| Compound | System | Theory | Distance between nickel and the coordinating nitrogen of the ligand [Å] | d_min(Ni–OH2) [Å] | Maximum Ni–O(water) bond length [Å] |
|---|---|---|---|---|---|
| aqueous-phase [Ni(C2H3N)(H2O)5]2+ | octahedral, triplet, ligand bound by 1 N; ligand, in any protonation state: acetonitrile | B3LYP-D4/C-PCM with no outer waters | 2.032 | 2.089 | 2.098 |